With r²SCAN, we obtain for O_i defect in amorphous In-Ga oxide, cation ratio In:Ga = 1:2 (charge -2, as an oxide ion, with O bonded to Ga at 1.88 Å, In at 2.06 Å, In at 2.06 Å) (remark: a learned potential made the glass) a harmonic wavenumber of the highest localised defect vibration (host immobilised) of 657 cm⁻¹ and an AIM charge q(O) of that atom of -1.27 e.

Calculations on F occupying the oxygen site in amorphous 4:2:3 In-Ga-Zn oxide (charge -1, as a fluoride ion, with two electrons trapped near it, with F bonded to Zn at 2.15 Å, In at 2.20 Å, Zn at 2.26 Å) with r²SCAN (remark: a learned potential made the glass; in a larger cell the conduction band may take its electrons) yield a harmonic wavenumber of the highest localised defect vibration (host immobilised) of 318 cm⁻¹ and an AIM charge q(F) of that atom of -0.81 e.